Relaxed structures from a DFT study of Cu substituting for Ta at the (11-22) twin boundary in WC-type TaN

They can include metastable forms and reference structures, such as a clean host or a free molecule. Learned potentials proposed many of the starting structures, and made any amorphous part.

A periodic cell (CuN104Ta103), relaxed in r2SCAN with the first 24 atoms held:
208
Lattice="5.0862 8.2328 0 -5.0862 8.2328 0 0 0 28.5734" pbc="T T T"
Ta 1.896 4.995 0.975
N -2.253 6.936 1.042
N 2.833 6.936 1.042
Ta -3.19 9.112 0.975
Ta 1.896 9.111 0.975
N -2.253 11.053 1.042
N 2.833 11.053 1.042
Ta 1.896 13.228 0.975
Ta -0.49 1.99 1.966
Ta -0.49 6.106 1.966
Ta -0.49 10.223 1.966
Ta -0.49 14.339 1.966
Ta 0.49 4.048 26.608
Ta -4.596 8.164 26.608
Ta 0.49 8.165 26.608
Ta 0.49 12.281 26.608
N -2.832 4.878 27.531
N 2.254 4.878 27.531
N -2.832 8.995 27.531
N 2.254 8.995 27.531
Ta -1.896 7.053 27.599
Ta 3.19 7.053 27.599
Ta -1.896 11.17 27.599
Ta 3.19 11.17 27.599
N 0.364 3.986 2.118
N -4.722 8.102 2.118
N 0.364 8.102 2.118
N 0.364 12.218 2.118
N -2.2 5.04 2.999
N 2.886 5.04 3
Ta -3.055 7.108 3.024
Ta 2.031 7.107 3.025
N -2.2 9.157 2.999
N 2.886 9.156 2.999
Ta -3.055 11.224 3.024
Ta 2.031 11.224 3.024
N 0.331 2.002 4.044
Ta -0.496 4.066 4.047
N 0.331 6.117 4.045
Ta -0.496 8.183 4.047
Ta 4.59 8.182 4.047
N 0.331 10.234 4.044
Ta -0.496 12.299 4.048
N 0.331 14.351 4.045
Ta -3.039 5.107 5.08
Ta 2.047 5.106 5.082
N -2.196 7.161 5.079
N 2.889 7.16 5.081
Ta -3.039 9.224 5.081
Ta 2.047 9.222 5.081
N -2.197 11.278 5.081
N 2.889 11.276 5.079
Ta -0.499 2.041 6.105
N 0.35 4.097 6.104
Ta -0.498 6.157 6.105
N -4.737 8.214 6.104
N 0.351 8.213 6.102
Ta -0.499 10.275 6.105
N 0.349 12.331 6.105
Ta -0.5 14.391 6.107
N -2.191 5.147 7.13
N 2.893 5.146 7.141
Ta -3.04 7.207 7.132
Ta 2.047 7.202 7.136
N -2.19 9.265 7.13
N 2.895 9.262 7.131
Ta -3.04 11.321 7.138
Ta 2.045 11.322 7.132
N 0.354 2.081 8.155
Ta -0.493 4.135 8.161
N 0.359 6.192 8.161
Ta -0.493 8.251 8.155
Ta 4.591 8.252 8.161
N 0.353 10.315 8.158
Ta -0.497 12.37 8.165
N 0.352 14.43 8.162
Ta -3.034 5.191 9.181
Ta 2.053 5.176 9.206
N -2.19 7.245 9.176
N 2.896 7.246 9.188
Ta -3.019 9.306 9.193
Ta 2.053 9.302 9.185
N -2.193 11.365 9.206
N 2.896 11.366 9.183
Ta -0.49 2.109 10.208
N 0.352 4.164 10.222
Ta -0.49 6.235 10.209
N -4.737 8.295 10.234
N 0.346 8.296 10.219
Ta -0.489 10.341 10.212
N 0.345 12.422 10.215
Ta -0.486 14.471 10.222
N -2.198 5.261 11.239
Ta -3.017 7.319 11.25
Ta 2.035 7.315 11.246
N -2.131 9.349 11.169
Ta 2.043 11.43 11.244
N 2.892 5.256 11.271
N 2.898 9.359 11.28
Ta -3.04 11.37 11.308
N 0.326 2.204 12.092
N 0.36 6.33 12.134
N 0.365 10.433 12.149
N 0.386 14.573 12.161
Ta -0.488 4.213 12.28
Ta -0.549 8.296 12.306
Ta 4.58 8.283 12.313
Ta -0.46 12.416 12.287
N -2.212 7.328 13.202
N 2.807 7.479 13.233
N 2.811 11.624 13.235
Ta -3.149 5.335 13.308
Ta 1.877 5.345 13.313
Ta 1.888 9.446 13.311
N -2.122 11.801 13.296
Cu 0.142 2.157 13.938
Ta -1.969 7.455 15.2
Ta -1.853 3.257 15.265
N 2.209 5.447 15.326
N -2.839 5.457 15.32
Ta 3.175 7.386 15.267
N 2.242 9.543 15.339
Ta -1.968 11.369 15.257
N -2.802 9.518 15.394
Ta 0.515 2.08 16.347
Ta 0.465 6.258 16.256
Ta 0.47 10.346 16.253
Ta 0.467 14.482 16.265
N -0.374 4.264 16.425
N -0.38 8.361 16.421
N -0.397 12.462 16.393
N 4.707 8.345 16.461
Ta 3.036 5.238 17.303
Ta -2.051 5.263 17.311
N -2.909 7.314 17.316
N 2.186 7.308 17.298
Ta 3.039 9.365 17.327
N -2.905 11.419 17.328
N 2.189 11.437 17.284
Ta -2.033 9.345 17.368
N -0.345 6.235 18.345
Ta 0.485 12.397 18.335
N -0.349 14.45 18.344
N -0.35 2.119 18.379
Ta 0.486 4.176 18.355
Ta -4.598 8.269 18.375
Ta 0.489 8.283 18.352
N -0.34 10.349 18.356
N -2.899 5.185 19.38
N 2.191 5.189 19.381
Ta -2.053 7.237 19.392
Ta 3.029 7.238 19.382
N -2.896 9.304 19.408
N 2.19 9.307 19.386
Ta -2.053 11.362 19.39
Ta 3.029 11.364 19.382
Ta 0.493 2.076 20.418
N -0.356 4.137 20.413
Ta 0.496 6.192 20.411
N 4.73 8.249 20.42
N -0.35 8.252 20.415
Ta 0.497 10.309 20.409
N -0.353 12.367 20.408
Ta 0.494 14.418 20.411
Ta -2.046 5.144 21.439
Ta 3.04 5.145 21.439
N -2.895 7.2 21.444
N 2.192 7.202 21.439
Ta -2.045 9.261 21.443
Ta 3.04 9.261 21.439
N -2.894 11.32 21.444
N 2.192 11.32 21.439
N -0.351 2.037 22.471
Ta 0.499 4.099 22.469
N -0.349 6.154 22.469
Ta -4.588 8.212 22.47
Ta 0.5 8.214 22.468
N -0.349 10.271 22.469
Ta 0.499 12.33 22.467
N -0.35 14.385 22.469
N -2.889 5.101 23.494
N 2.197 5.101 23.494
Ta -2.047 7.163 23.494
Ta 3.039 7.163 23.493
N -2.889 9.217 23.495
N 2.197 9.218 23.494
Ta -2.047 11.28 23.494
Ta 3.039 11.28 23.493
Ta 0.496 2.007 24.527
N -0.331 4.059 24.529
Ta 0.496 6.124 24.527
N -0.331 8.175 24.529
N 4.755 8.175 24.53
Ta 0.497 10.24 24.526
N -0.331 12.291 24.529
Ta 0.496 14.356 24.527
Ta -2.03 5.048 25.55
Ta 3.056 5.048 25.55
Ta -2.03 9.165 25.55
Ta 3.056 9.165 25.55
N -2.887 7.098 25.575
N 2.2 7.098 25.575
N -2.887 11.215 25.575
N 2.2 11.214 25.574
N -0.364 1.927 26.456
N -0.364 6.044 26.456
N -0.364 10.161 26.456
N -0.364 14.277 26.456

A periodic cell (CuN104Ta103), relaxed in r2SCAN with the first 24 atoms held:
208
Lattice="5.0862 8.2328 0 -5.0862 8.2328 0 0 0 28.5734" pbc="T T T"
Ta 1.896 4.995 0.975
N -2.253 6.936 1.042
N 2.833 6.936 1.042
Ta -3.19 9.112 0.975
Ta 1.896 9.111 0.975
N -2.253 11.053 1.042
N 2.833 11.053 1.042
Ta 1.896 13.228 0.975
Ta -0.49 1.99 1.966
Ta -0.49 6.106 1.966
Ta -0.49 10.223 1.966
Ta -0.49 14.339 1.966
Ta 0.49 4.048 26.608
Ta -4.596 8.164 26.608
Ta 0.49 8.165 26.608
Ta 0.49 12.281 26.608
N -2.832 4.878 27.531
N 2.254 4.878 27.531
N -2.832 8.995 27.531
N 2.254 8.995 27.531
Ta -1.896 7.053 27.599
Ta 3.19 7.053 27.599
Ta -1.896 11.17 27.599
Ta 3.19 11.17 27.599
N 0.363 3.986 2.12
N -4.723 8.103 2.12
N 0.364 8.103 2.12
N 0.363 12.219 2.121
N -2.201 5.042 3.002
N 2.886 5.041 3.002
Ta -3.056 7.108 3.026
Ta 2.031 7.108 3.026
N -2.2 9.158 3.001
N 2.886 9.158 3.001
Ta -3.055 11.225 3.026
Ta 2.03 11.225 3.026
N 0.33 2.004 4.047
Ta -0.497 4.068 4.05
N 0.33 6.12 4.046
Ta -0.497 8.185 4.05
N 0.33 10.237 4.048
N 0.33 14.352 4.048
Ta 4.589 8.184 4.05
Ta -0.497 12.3 4.052
Ta -3.041 5.11 5.086
Ta 2.047 5.109 5.085
N -2.2 7.165 5.083
N 2.889 7.162 5.082
Ta -3.04 9.227 5.085
Ta 2.045 9.227 5.085
N -2.198 11.279 5.084
N 2.887 11.281 5.085
Ta -0.501 2.047 6.109
N 0.349 4.101 6.109
Ta -0.5 6.162 6.108
N -4.739 8.218 6.107
N 0.349 8.218 6.106
Ta -0.501 10.277 6.114
N 0.347 12.333 6.117
Ta -0.5 14.391 6.113
N 2.898 5.145 7.143
N -2.192 5.155 7.14
Ta -3.042 7.213 7.14
Ta 2.046 7.206 7.134
N -2.195 9.271 7.135
N 2.891 9.27 7.134
Ta -3.04 11.325 7.142
Ta 2.044 11.329 7.143
N 0.347 2.091 8.164
Ta -0.498 4.149 8.167
N 0.35 6.195 8.159
Ta -0.489 8.257 8.165
Ta 4.587 8.26 8.165
N 0.347 10.315 8.181
Ta -0.497 12.362 8.185
N 0.35 14.434 8.168
Ta -3.026 5.212 9.199
Ta 2.05 5.196 9.195
N -2.187 7.265 9.212
N 2.895 7.257 9.192
Ta -3.044 9.317 9.198
Ta 2.046 9.302 9.184
N -2.186 11.364 9.202
N 2.895 11.385 9.188
N 0.398 8.277 10.123
Ta -0.494 2.127 10.225
N 0.338 4.182 10.217
N -4.757 8.302 10.23
N 0.342 12.42 10.227
Ta -0.487 14.484 10.22
Ta -0.457 6.263 10.255
Ta -0.495 10.28 10.285
Ta 1.99 7.308 11.249
N -2.296 9.413 11.242
Ta -3.047 11.423 11.244
Ta 2.064 11.46 11.244
N -2.178 5.3 11.277
N 2.911 5.281 11.27
Ta -3.043 7.344 11.276
N 2.883 9.394 11.267
N 0.442 6.208 12.112
N 0.444 10.517 12.133
N 0.369 14.577 12.141
N 0.369 2.206 12.165
Ta -0.454 4.218 12.309
Ta 4.571 8.334 12.309
Ta -0.452 12.479 12.293
N 2.765 7.499 13.232
N -2.234 11.598 13.237
N 2.877 11.593 13.24
Ta -3.156 5.348 13.309
Ta 1.922 5.311 13.285
N -2.447 7.443 13.305
Ta -3.171 9.394 13.279
Ta 2.004 9.539 13.345
Cu -0.418 10.176 13.787
Ta -1.882 3.238 15.277
N -2.853 5.411 15.335
N 2.227 5.423 15.331
Ta -1.935 7.358 15.26
Ta 3.163 7.355 15.254
N -2.89 9.512 15.342
Ta -1.975 11.502 15.302
N 2.305 9.509 15.351
Ta 0.475 10.344 16.236
Ta 0.476 2.107 16.27
Ta 0.472 6.223 16.265
Ta 0.468 14.465 16.259
N -0.373 4.244 16.421
N -0.383 8.34 16.408
N 4.714 8.342 16.415
N -0.391 12.461 16.404
Ta -2.049 5.24 17.323
Ta 3.038 5.244 17.325
N -2.904 7.3 17.293
N 2.186 7.301 17.3
Ta -2.044 9.351 17.318
Ta 3.046 9.352 17.324
N -2.911 11.421 17.306
N 2.189 11.418 17.291
N -0.347 6.227 18.348
Ta -4.6 8.274 18.348
Ta 0.488 8.279 18.339
N -0.344 10.341 18.339
Ta 0.486 12.391 18.337
N -0.343 14.456 18.343
N -0.342 2.109 18.351
Ta 0.484 4.162 18.351
N -2.897 5.183 19.378
N 2.189 5.184 19.384
Ta -2.054 7.237 19.38
Ta 3.032 7.239 19.382
N -2.896 9.299 19.38
N 2.189 9.301 19.379
Ta -2.053 11.353 19.38
Ta 3.031 11.355 19.38
Ta 0.495 2.071 20.407
N -0.354 4.132 20.408
Ta 0.494 6.19 20.406
N -0.353 8.249 20.404
N 4.733 8.247 20.407
Ta 0.495 10.304 20.402
N -0.353 12.363 20.403
Ta 0.495 14.419 20.405
Ta -2.046 5.141 21.435
Ta 3.041 5.142 21.435
N -2.894 7.199 21.435
N 2.191 7.2 21.436
Ta -2.045 9.258 21.434
Ta 3.04 9.259 21.435
N -2.894 11.316 21.435
N 2.191 11.316 21.435
N -0.35 2.035 22.464
Ta 0.499 4.095 22.464
N -0.35 6.151 22.464
Ta -4.587 8.211 22.464
Ta 0.499 8.212 22.463
N -0.349 10.267 22.463
Ta 0.499 12.327 22.463
N -0.349 14.384 22.463
N -2.889 5.099 23.49
N 2.197 5.099 23.49
Ta -2.047 7.162 23.489
Ta 3.039 7.162 23.489
N -2.889 9.215 23.489
N 2.197 9.216 23.49
Ta -2.047 11.278 23.489
Ta 3.039 11.278 23.489
Ta 0.497 2.006 24.524
N -0.331 4.057 24.526
Ta 0.496 6.122 24.524
N -0.331 8.174 24.526
N 4.755 8.173 24.526
Ta 0.496 10.239 24.524
N -0.331 12.29 24.525
Ta 0.496 14.355 24.524
Ta -2.03 5.048 25.548
Ta 3.056 5.048 25.547
Ta -2.03 9.164 25.548
Ta 3.056 9.164 25.548
N -2.887 7.097 25.572
N 2.2 7.097 25.572
N -2.887 11.214 25.572
N 2.2 11.214 25.572
N -0.364 1.927 26.454
N -0.364 6.044 26.454
N -0.364 10.16 26.453
N -0.364 14.276 26.454

A slab (CuN104Ta103), relaxed in r2SCAN with the first 24 atoms held:
208
Lattice="5.0862 8.2328 0 -5.0862 8.2328 0 0 0 39.57" pbc="T T F"
Ta 0.494 4.052 17.817
Ta -4.592 8.169 17.817
Ta 0.494 8.169 17.817
Ta 0.494 12.285 17.817
N -2.828 4.882 18.742
N 2.258 4.882 18.742
N -2.828 8.999 18.742
N 2.258 8.998 18.742
Ta -1.891 7.058 18.809
Ta 3.195 7.058 18.809
Ta -1.891 11.175 18.809
Ta 3.195 11.174 18.809
Ta 1.895 5 20.758
N -2.254 6.94 20.825
N 2.832 6.94 20.825
Ta -3.191 9.116 20.758
Ta 1.895 9.116 20.758
N -2.254 11.057 20.825
N 2.832 11.057 20.825
Ta 1.895 13.233 20.758
Ta -0.491 1.994 21.75
Ta -0.491 6.11 21.75
Ta -0.491 10.227 21.75
Ta -0.491 14.343 21.75
N -2.824 5.482 6.502
N 2.262 5.482 6.502
Ta -1.985 7.275 6.524
Ta 3.101 7.275 6.524
N -2.824 9.599 6.502
N 2.262 9.599 6.502
Ta -1.985 11.391 6.524
Ta 3.101 11.391 6.524
Ta 0.474 2.142 7.467
Ta 0.474 6.258 7.467
Ta 0.474 10.374 7.467
Ta 0.474 14.491 7.467
N -0.374 4.224 7.602
N -0.374 8.34 7.602
N 4.712 8.34 7.602
N -0.374 12.457 7.602
Ta -2.036 5.251 8.522
Ta 3.051 5.251 8.522
N -2.864 7.316 8.509
N 2.222 7.316 8.509
Ta -2.036 9.367 8.522
Ta 3.051 9.367 8.522
N -2.864 11.432 8.509
N 2.222 11.432 8.509
N -0.323 2.122 9.543
Ta 0.505 4.173 9.544
N -0.323 6.238 9.543
Ta -4.581 8.29 9.544
Ta 0.505 8.29 9.544
N -0.323 10.354 9.543
Ta 0.505 12.406 9.544
N -0.323 14.471 9.543
N -2.875 5.197 10.587
N 2.211 5.197 10.587
Ta -2.035 7.247 10.588
Ta 3.051 7.247 10.588
N -2.875 9.313 10.587
N 2.211 9.313 10.587
Ta -2.035 11.363 10.588
Ta 3.051 11.363 10.588
Ta 0.513 2.082 11.607
N -0.337 4.143 11.61
Ta 0.513 6.199 11.607
N -0.337 8.26 11.61
N 4.75 8.26 11.61
Ta 0.513 10.315 11.607
N -0.337 12.376 11.61
Ta 0.513 14.431 11.607
Ta -2.03 5.151 12.64
Ta 3.056 5.151 12.64
N -2.88 7.209 12.643
N 2.206 7.209 12.643
Ta -2.03 9.267 12.64
Ta 3.056 9.267 12.64
N -2.88 11.325 12.643
N 2.206 11.325 12.643
N -0.336 2.043 13.67
Ta 0.512 4.104 13.669
N -0.336 6.159 13.67
Ta -4.574 8.22 13.669
Ta 0.512 8.22 13.669
N -0.336 10.276 13.67
Ta 0.512 12.337 13.669
N -0.336 14.392 13.67
N -2.878 5.107 14.697
N 2.208 5.107 14.697
Ta -2.036 7.169 14.697
Ta 3.05 7.169 14.696
N -2.878 9.223 14.697
N 2.208 9.223 14.697
Ta -2.036 11.286 14.696
Ta 3.05 11.286 14.697
Ta 0.505 2.013 15.731
N -0.322 4.064 15.734
Ta 0.505 6.129 15.731
N -0.322 8.18 15.734
N 4.764 8.18 15.733
Ta 0.505 10.245 15.731
N -0.322 12.297 15.734
Ta 0.505 14.362 15.731
Ta -2.024 5.053 16.756
Ta 3.063 5.053 16.756
N -2.879 7.103 16.781
N 2.207 7.103 16.781
Ta -2.024 9.17 16.756
Ta 3.062 9.17 16.756
N -2.879 11.219 16.78
N 2.207 11.219 16.781
N -0.357 1.932 17.662
N -0.357 6.049 17.662
N -0.357 10.165 17.662
N -0.357 14.282 17.662
N 0.361 3.99 21.905
N -4.725 8.107 21.905
N 0.361 8.107 21.905
N 0.361 12.223 21.905
N -2.204 5.045 22.786
N 2.882 5.045 22.787
Ta -3.059 7.112 22.811
Ta 2.027 7.111 22.811
N -2.204 9.161 22.787
N 2.882 9.161 22.786
Ta -3.059 11.228 22.811
Ta 2.027 11.228 22.81
N 0.325 2.007 23.834
Ta -0.502 4.07 23.836
N 0.325 6.122 23.833
Ta -0.502 8.187 23.836
Ta 4.584 8.188 23.836
N 0.325 10.239 23.832
Ta -0.502 12.304 23.836
N 0.325 14.356 23.833
Ta -3.047 5.112 24.87
Ta 2.039 5.11 24.872
N -2.205 7.166 24.869
N 2.881 7.165 24.869
Ta -3.047 9.23 24.871
Ta 2.039 9.228 24.87
N -2.206 11.282 24.871
N 2.882 11.282 24.869
Ta -0.508 2.047 25.899
N 0.339 4.101 25.9
Ta -0.509 6.16 25.899
N -4.748 8.22 25.897
N 0.339 8.217 25.894
Ta -0.51 10.28 25.897
N 0.339 12.336 25.896
Ta -0.51 14.396 25.897
N -2.202 5.15 26.922
N 2.881 5.151 26.929
Ta -3.053 7.212 26.926
Ta 2.032 7.207 26.926
N -2.203 9.272 26.925
N 2.885 9.268 26.921
Ta -3.053 11.326 26.932
Ta 2.034 11.326 26.924
N 0.34 2.086 27.962
Ta -0.506 4.134 27.968
N 0.34 6.195 27.957
Ta -0.509 8.256 27.953
Ta 4.577 8.262 27.958
N 0.339 10.321 27.951
Ta -0.511 12.376 27.958
N 0.336 14.437 27.954
Ta -3.055 5.188 28.97
Ta 2.032 5.179 28.994
N -2.211 7.252 28.97
N 2.871 7.255 28.97
Ta -3.037 9.316 28.989
Ta 2.036 9.309 28.971
N -2.209 11.373 29.004
N 2.886 11.368 28.982
Ta -0.483 2.106 30.045
N 0.345 4.162 30.048
Ta -0.515 6.23 30.014
N -4.765 8.298 30.029
N 0.318 8.305 30.008
Ta -0.499 10.356 30.019
N 0.328 12.428 30.006
Ta -0.515 14.472 30.014
N -2.231 5.262 31.036
N 2.842 5.273 31.043
Ta -3.05 7.307 31.031
Ta 2 7.319 31.016
N -2.14 9.362 30.959
Ta 2.044 11.433 31.039
N 2.861 9.367 31.056
Ta -3.033 11.399 31.127
N 0.34 6.312 31.948
N 0.372 10.415 31.969
N 0.351 14.527 31.968
N 0.34 2.17 32.061
Ta -0.47 4.179 32.126
Ta -0.563 8.291 32.1
Ta 4.484 8.273 32.082
Ta -0.458 12.445 32.095
Cu -3.333 9.163 32.874
Ta -3.052 5.254 33.03
N -2.258 7.42 32.965
N 2.795 7.521 33.043
Ta 1.939 9.373 33.021
Ta 1.95 5.34 33.057
N 2.835 11.67 33.065
N -2.084 11.98 33.174

A slab (CuN104Ta103), relaxed in r2SCAN with the first 24 atoms held:
208
Lattice="5.0862 8.2328 0 -5.0862 8.2328 0 0 0 39.57" pbc="T T F"
Ta 0.494 4.052 17.817
Ta -4.592 8.169 17.817
Ta 0.494 8.169 17.817
Ta 0.494 12.285 17.817
N -2.828 4.882 18.742
N 2.258 4.882 18.742
N -2.828 8.999 18.742
N 2.258 8.998 18.742
Ta -1.891 7.058 18.809
Ta 3.195 7.058 18.809
Ta -1.891 11.175 18.809
Ta 3.195 11.174 18.809
Ta 1.895 5 20.758
N -2.254 6.94 20.825
N 2.832 6.94 20.825
Ta -3.191 9.116 20.758
Ta 1.895 9.116 20.758
N -2.254 11.057 20.825
N 2.832 11.057 20.825
Ta 1.895 13.233 20.758
Ta -0.491 1.994 21.75
Ta -0.491 6.11 21.75
Ta -0.491 10.227 21.75
Ta -0.491 14.343 21.75
N -2.824 5.482 6.502
N 2.262 5.482 6.502
Ta -1.985 7.275 6.524
Ta 3.101 7.275 6.524
N -2.824 9.599 6.502
N 2.262 9.599 6.502
Ta -1.985 11.391 6.524
Ta 3.101 11.391 6.524
Ta 0.474 2.142 7.467
Ta 0.474 6.258 7.467
Ta 0.474 10.374 7.467
Ta 0.474 14.491 7.467
N -0.374 4.224 7.602
N -0.374 8.34 7.602
N 4.712 8.34 7.602
N -0.374 12.457 7.602
Ta -2.036 5.251 8.521
Ta 3.05 5.251 8.522
N -2.864 7.316 8.509
N 2.222 7.316 8.509
Ta -2.036 9.367 8.522
Ta 3.051 9.367 8.522
N -2.864 11.432 8.51
N 2.222 11.432 8.51
N -0.323 2.121 9.543
Ta 0.505 4.173 9.544
N -0.323 6.238 9.543
Ta -4.581 8.289 9.544
Ta 0.505 8.289 9.544
N -0.323 10.354 9.543
Ta 0.505 12.406 9.544
N -0.323 14.471 9.543
N -2.875 5.197 10.587
N 2.211 5.197 10.587
Ta -2.035 7.247 10.588
Ta 3.051 7.247 10.588
N -2.875 9.313 10.588
N 2.211 9.313 10.588
Ta -2.035 11.363 10.588
Ta 3.051 11.363 10.588
Ta 0.513 2.082 11.607
N -0.337 4.143 11.61
Ta 0.513 6.199 11.607
N -0.337 8.26 11.61
N 4.75 8.259 11.61
Ta 0.513 10.315 11.607
N -0.337 12.376 11.61
Ta 0.513 14.431 11.607
Ta -2.03 5.151 12.64
Ta 3.056 5.151 12.64
N -2.88 7.209 12.643
N 2.206 7.209 12.643
Ta -2.03 9.267 12.64
Ta 3.056 9.267 12.64
N -2.88 11.325 12.643
N 2.206 11.325 12.643
N -0.336 2.043 13.67
Ta 0.512 4.104 13.669
N -0.336 6.159 13.67
Ta -4.574 8.22 13.669
Ta 0.512 8.22 13.669
N -0.336 10.276 13.67
Ta 0.512 12.337 13.669
N -0.336 14.392 13.67
N -2.878 5.107 14.697
N 2.208 5.107 14.697
Ta -2.036 7.169 14.697
Ta 3.05 7.169 14.697
N -2.878 9.223 14.697
N 2.208 9.223 14.697
Ta -2.036 11.286 14.697
Ta 3.05 11.286 14.697
Ta 0.505 2.012 15.731
N -0.322 4.064 15.734
Ta 0.505 6.129 15.731
N -0.322 8.18 15.734
N 4.764 8.18 15.734
Ta 0.505 10.245 15.731
N -0.322 12.297 15.734
Ta 0.505 14.362 15.731
Ta -2.024 5.053 16.756
Ta 3.063 5.053 16.756
N -2.879 7.103 16.781
N 2.207 7.103 16.781
Ta -2.024 9.17 16.756
Ta 3.062 9.17 16.756
N -2.879 11.219 16.781
N 2.207 11.219 16.781
N -0.357 1.932 17.662
N -0.357 6.049 17.662
N -0.357 10.165 17.662
N -0.357 14.282 17.662
N 0.361 3.99 21.905
N -4.726 8.106 21.906
N 0.361 8.107 21.905
N 0.361 12.223 21.906
N -2.204 5.045 22.787
N 2.882 5.044 22.788
Ta -3.059 7.112 22.811
Ta 2.027 7.111 22.811
N -2.204 9.161 22.787
N 2.882 9.161 22.787
Ta -3.059 11.228 22.811
Ta 2.027 11.228 22.811
N 0.325 2.006 23.834
Ta -0.502 4.071 23.835
N 0.326 6.122 23.832
Ta -0.502 8.188 23.835
Ta 4.584 8.186 23.836
N 0.325 10.239 23.834
Ta -0.502 12.303 23.837
N 0.324 14.355 23.835
Ta -3.048 5.113 24.87
Ta 2.04 5.11 24.872
N -2.206 7.167 24.87
N 2.882 7.163 24.87
Ta -3.047 9.228 24.871
Ta 2.039 9.227 24.87
N -2.205 11.281 24.871
N 2.882 11.282 24.869
Ta -0.509 2.047 25.897
N 0.341 4.102 25.897
Ta -0.508 6.164 25.895
N -4.748 8.218 25.898
N 0.34 8.219 25.894
Ta -0.509 10.278 25.901
N 0.337 12.335 25.904
Ta -0.509 14.393 25.902
N 2.886 5.146 26.932
N -2.201 5.157 26.922
Ta -3.053 7.213 26.925
Ta 2.036 7.206 26.923
N -2.203 9.27 26.923
N 2.882 9.269 26.92
Ta -3.05 11.324 26.931
Ta 2.034 11.33 26.923
N 0.341 2.087 27.955
Ta -0.507 4.153 27.956
N 0.338 6.198 27.954
Ta -0.498 8.258 27.958
Ta 4.575 8.257 27.961
N 0.338 10.313 27.967
Ta -0.513 12.361 27.977
N 0.335 14.432 27.961
Ta -3.047 5.208 28.973
Ta 2.031 5.195 28.987
N -2.198 7.259 28.993
N 2.874 7.262 28.991
Ta -3.053 9.305 28.986
Ta 2.029 9.306 28.963
N -2.201 11.36 28.99
N 2.886 11.388 28.955
N 0.392 8.285 29.924
Ta -0.5 2.127 30.008
N 0.326 4.185 30.012
Ta -0.483 6.263 30.042
N -4.774 8.291 30.028
N 0.316 12.414 30.017
Ta -0.517 14.472 30.027
Ta -0.498 10.278 30.088
N -2.316 9.401 31.039
Ta -3.054 11.422 31.03
Ta 2.051 11.47 30.991
N -2.212 5.27 31.053
N 2.861 5.279 31.071
Ta -3.063 7.315 31.06
Ta 1.998 7.337 31.059
N 2.861 9.432 31.055
N 0.465 6.178 31.943
N 0.373 2.16 31.978
N 0.44 10.468 31.983
N 0.356 14.505 31.954
Ta -0.459 4.194 32.107
Ta 4.564 8.334 32.101
Ta -0.456 12.43 32.103
Ta 1.987 5.184 33.044
Ta -3.099 5.27 33.031
Cu -0.812 7.018 32.976
N 2.769 7.706 33.02
Ta -3.07 9.346 32.964
Ta 1.989 9.682 32.988
N 2.855 11.559 33.03
N -2.252 11.622 33.055
N -2.608 7.424 33.223
